Task: estimate the RPBE//r²SCAN+rVV10 result for the etch step SF6(g) → F (on 2 Au) + SF5 (on 2 Au), where the SF5 is held only through its F, with no bond from its S to the surface (SF6 breaking its S-F bond) on bare Au(111) surface (1.16 nm² cell) (remark: not checked against measurements).
Answer: adsorption energy before reaction (negative if bound) 0.18 eV and ΔE_rxn (separated reactants → product) 1.08 eV

Q: What does DFT-HSE06 give for interstitial O atom in the vicinity of the a-HfO2/a-In3GaZn2O8 interface (5.4 Å into the amorphous In3GaZn2O8 from interface 2, bonded to 2 O at charge +2, bonded to 2 In + 1 Zn at charge -2) (remark: one site in one model; the glass itself may hold the carrier; includes a wider rearrangement of the stack; the defect moves or rebonds away from this site; not converged with the cell's size; its depth differs with its charge; this method missed its lab check; includes rebonding)?
A: The ΔQ = (Σ mi ΔR_i²)^½ between charge states 0 and -2 is 22.4 amu^½ Å.

Task: estimate the PBEsol ΔSCF on r²SCAN+rVV10 geometries result for a surface Zn atom (bonded to 3 O, and to N of the adsorbate; level with the adsorbate-free surface's top heavy atom; one of 2 alike) beside the adsorbed product of the step ZrCp(NMe2)3 → Zr(C5H5)(NMe2)2* + NMe2* on bare wurtzite ZnO(10-10) surface (coverage 0.75 per nm²) (remark: its lab check passed, but had no case like this; the product may have lower forms).
Answer: Zn 2p3/2 core-level shift with respect to the substrate line 0.59 eV

Q: What does PBEsol on HSE06 geometries give for the (Fe_{Ga} + S_{O}) complex in beta-gallium oxide (charge +2, spin 5/2, on the O site with 3 Ga at a mean 1.91 Å and the Ga site with 6 O at a mean 2.00 Å, about C1 symmetry, nucleus: Ga with 4 O at 1.84 to 1.86 Å, 3.37 Å from the atom with the most spin) (remark: the isotropic part lacks core polarization)?
A: The ⁶⁹Ga isotropic hyperfine coupling is 12.0 MHz and the anisotropic part (A∥ − a_iso)/2 of the ⁶⁹Ga hyperfine interaction is 1.00 MHz.

Q: What does r²SCAN+rVV10 give for a single H atom on a freestanding h-BN monolayer with one N vacancy (the relaxed defect's two sides differ, and one is called the upper, at the transition state for passing through)?
A: The z − z_mid (height above the sheet's mid-plane) is -0.14 Å, the Bader charge on H is -0.66 e, the magnetic moment in the PAW sphere of H is 0.00 μ_B, the nearest-neighbour H(guest)–B(sheet) separation is 1.11 Å, the maximum displacement d_max of any atom in the sheet is 0.55 Å and the distortion energy of the sheet is 1.16 eV.

Task: estimate the LAK on r²SCAN geometries result for an O atom (bonded to 4 Zn; 2.95 Å from the defect) at an O vacancy holding one H (charge +1; as H on metal; the missing O was bonded to 1 In and 3 Zn; nearest metals Zn at 2.0 Å, Zn at 2.2 Å, In at 2.6 Å, Zn at 2.7 Å and Zn at 3.2 Å) in amorphous indium zinc oxide with an atomic In:Zn ratio of 1:5 (remark: such values missed their lab check; a learned potential made the glass).
Answer: C_Q(¹⁷O) -0.84 MHz

Q: What does DFT-r2SCAN give for Sn diffusing by the vacancy mechanism in dimolybdenum carbide (Mo2C) (No. 60) (on Mo's site, paired with a vacancy of Mo, axes a < c < b)?
A: The QTAIM charge of Sn in the ground-state configuration is 0.23 e, the magnetic moment of Sn in the lowest-energy state is 0 μ_B, the relaxation volume Ω_rel of the lowest-energy state is 1.1 Å³, the closest Sn-C contact in the lowest-energy structure is 2.68 Å and the closest Sn-Mo contact in the lowest-energy structure is 2.71 Å.

Q: What does LAK on r²SCAN geometries give for an O atom (bonded to 3 Ga; 2.87 Å from the defect) at an O vacancy holding one H (charge -1; as H on metal; the missing O was bonded to 2 Ga and 2 Zn; nearest metals Zn at 1.6 Å, Ga at 1.8 Å, Ga at 2.1 Å, Zn at 2.2 Å and Ga at 3.2 Å) in amorphous gallium zinc oxide with an atomic Ga:Zn ratio of 5:1 (remark: such values missed their lab check; a learned potential made the glass; metals trap two of the electrons)?
A: The C_Q(¹⁷O) is 5.43 MHz.

Q: What does DFT-r2SCAN give for Ta diffusion along the coincidence interface of Mo(001) with TiN(001) (matched at 8:9 surface cells, rotated by 45°, TiN strained by -0.7% and -0.7%) (remark: this method missed its lab check; an idealized interface; may depend on the cell's width)?
A: The activation energy in the easiest direction minus the bulk value is -1.73 eV and the activation energy of the triple product sδD_gb minus that of bulk diffusion (easiest direction) is -2.08 eV.

Q: What does HSE06 on r²SCAN geometries give for an H atom (neighbours Zn at 1.70 Å (which has 4 O), Zn at 1.86 Å (4 O); nearest O at 2.69 and 2.71 Å) at an O vacancy holding one H (charge 0; as H on metal; the missing O was bonded to 1 In, 1 Ga and 2 Zn; nearest metals Zn at 2.0 Å, Zn at 2.0 Å, Ga at 2.5 Å, In at 2.6 Å and Ga at 3.3 Å) in amorphous InGaZnO4 (remark: a learned potential made the glass; this form is never the stable one in HSE06)?
A: The Ns↑ − Ns↓ in the atom's PAW sphere is 0.001 electrons.

Q: What does LAK on r²SCAN geometries give for a Ga atom (bonded to 5 O at 1.90 to 2.03 Å) in amorphous indium gallium oxide with an atomic In:Ga ratio of 1:2 (defect-free, quenched sample 5) (remark: such values missed their lab check; a learned potential made the glass; the sign means little, as η is near 1)?
A: The ⁷¹Ga C_Q is 16.1 MHz.

Task: estimate the DFT-HSE06 result for a C atom (bonded to 3 Si at 1.85 to 1.86 Å and 1 Sb at 2.16 Å; bonded to the added Sb; 1.4 Å into the 4H-SiC from the interface at the Si face (0001) of 4H-SiC) at a Si dangling bond (backed by three C) with Sb in place of the Si (charge 0; 0.3 Å into the 4H-SiC from the interface at the Si face (0001) of 4H-SiC) in a stack of SiO2/4H-SiC stack with (0001) and (000-1) interfaces (remark: one small model of the interface).
Answer: IAO partial charge on C in the ground state -1.07 e